Calculated properties

* amorphous InGaZnO4 of low density (5.24 g/cm³), In atom (neighbours O at 2.06, 2.12, 2.12, 2.13 and 2.21 Å; H at 2.14 Å; nearest metal Zn at 3.03 Å; 2.14 Å from the defect) at an O vacancy holding two H (charge +1; as two H on metals; the missing O was bonded to 2 In and 2 Zn; nearest metals In at 2.0 Å, In at 2.2 Å, Zn at 2.2 Å, Zn at 2.3 Å and Ga at 3.4 Å): LAK on r2SCAN geometries (remark: a learned potential made the glass; this form is never the stable one in HSE06) net s spin on the atom (in its PAW sphere) -0.002 electrons, net p spin on the atom (in its PAW sphere) -0.003 electrons, net d spin on the atom (in its PAW sphere) 0.000 electrons
* amorphous In-Ga-Zn-O (In:Ga:Zn = 1:3:2), O atom (bonded to 2 In, 1 Ga and 1 Zn at 1.81 to 2.31 Å), defect-free, quenched sample 3: HSE06 on r2SCAN geometries (remark: such values missed their lab check; a learned potential made the glass; the sign means little, as η is near 1) quadrupole coupling C_Q of ¹⁷O 3.27 MHz
* O-deficient, Gd-doped monoclinic ZrO2 (P21/c), 12.5% of cation sites holding Gd and 3.12% of O sites empty for charge neutrality, clamped to the polar phase's (001) plane at 0% biaxial strain, in its own lowest orientation, one quasi-random Zr28Gd4O62 cell: GGA-PBEsol (remark: not checked against measurements) mean static permittivity (at fixed strain) 20.4, static permittivity normal to the film (at fixed strain, with its long axis along the film's normal and its twofold axis in the film's plane) 17.5, mean optical permittivity 5.16, lowest principal static permittivity (at fixed strain) 17.4, middle principal static permittivity (at fixed strain) 21.5, highest principal static permittivity (at fixed strain) 22.3
* aqueous [Hf(OH)5(H2O)]⁻, octahedral, singlet: ωB97M-V/SMD//B3LYP-D4 with 12 explicit outer waters mean total intrinsic atomic orbital charge on the outer waters -0.42 e
* bare Ru(0001), band of the Ru-S stretch of S bonded to C and three Ru (the lower in wavenumber of 2 such; one mode per cell) at the reacting site after the step EtSH → SEt* + H* (EtSH dissociates at a bond to H), 1.0 nm² cell: rev-vdW-DF2 (remark: not checked against measurements; the product may have lower forms) infrared intensity (per cell, field normal to the surface) 0.1 km/mol
* 4H-silicon carbide, complex of an interstitial O atom and a Cl-on-C substitution, in its lowest form at each charge: HSE (remark: not checked against measurements) change in formation energy at a hydrostatic volume change of -1.5% (charge +3, Fermi level at the valence band top) 444 meV, change in formation energy at a hydrostatic volume change of +1.5% (charge +3, Fermi level at the valence band top) -433 meV, change in formation energy at -2% biaxial strain in the (001) plane (charge +3, Fermi level at the valence band top) 1510 meV, change in formation energy at +2% biaxial strain in the (001) plane (charge +3, Fermi level at the valence band top) -946 meV, change in formation energy at -1% strain under uniaxial stress along [100] in the most favourable orientation (charge +3, Fermi level at the valence band top) 341 meV, change in formation energy at +1% strain under uniaxial stress along [100] in the most favourable orientation (charge +3, Fermi level at the valence band top) -196 meV
* amorphous Si3N4 with 4.3 NH2 and 4.3 NH per nm², MoO2Cl2 adsorbed on a full inhibitor layer of 1,2,4-triazole (bound by triazole + NH2* → C2H2N3* + NH3; 3.4 per nm²), 1.16 nm² cell: r2SCAN+rVV10 (remark: not checked against measurements; one patch of a glass that a learned potential made; the slab has a lower form) molecular adsorption energy (negative if bound) -1.27 eV
* am-SiO2 with a surface OH concentration of 4.1 per nm², Si atom (in C4H10O2Si; bonded to 2 O, and to 2 O of the surface) of the adsorbed product of the step O-H* + O-Si(OEt)3* → (O)2Si(OEt)2* + EtOH (earlier: Si(OEt)4 binds at O-H and loses OEt as EtOH), coverage 0.69 per nm²: PBEsol ΔSCF on r2SCAN+rVV10 geometries (remark: its lab check passed, but had no case like this; one small patch, and a learned potential made the glass; the surface is metastable, as it has a lower form; the product may have lower forms) core-level Si 2p3/2 binding energy (from the vacuum level of the adsorbate-free surface, calibrated to one measured line) 108.38 eV, core-level Si 2p3/2 binding-energy shift (relative to the substrate's own line) -0.21 eV
* otherwise saturated Cl/Si(001)-(2×1) surface, reaction Al(CH3)3(g) → Al(CH3)2* + CH3* (dissociative adsorption) at the two atoms of one dimer (bare Si and bare Si), 2.36 nm² cell: r2SCAN+rVV10 length of the new Al-Si bond in the product 2.50 Å, length of the new C-Si bond in the product 1.88 Å
* α-AlF3 (01-12) surface with one additional AlF3 unit on it, ligand transfer F* + SiCl4 → Cl* + SiFCl3, which hands Cl to the added Al atom (originally bonded to 5 F; already with 2 Cl in place of as many F), 1.92 nm² cell: RPBE//r2SCAN+rVV10 (remark: not checked against measurements; other bonds change too; the product has a lower form) reaction energy (from the separated reactants to the separated products) 0.39 eV, desorption energy of the gaseous product -0.04 eV
* CO adsorbate on hexagonal La2O3(0001) bearing 10.0 OH per nm² from hydroxylation, coverage 0.83 per nm², intact: rev-vdW-DF2//r2SCAN+rVV10 (remark: not checked against measurements; one of several forms of this termination; the surface is metastable, as it has a lower form) adsorption energy (negative if bound) -0.26 eV
* HZO [Pc, monoclinic], Hf vacancy, polar orthorhombic phase, Hf and Zr in alternate (001) planes, charge -3, spin 1/2, about C1 symmetry, nucleus: Hf with 7 O at 2.02 to 2.24 Å, 2.11 Å from the atom with the most spin: r2SCAN on HSE06 geometries (remark: this charge is never the stable one; the isotropic part lacks core polarization) isotropic ¹⁷⁷Hf hyperfine coupling a -20.1 MHz, axial ¹⁷⁷Hf hyperfine coupling b (A∥ = a + 2b) 1.11 MHz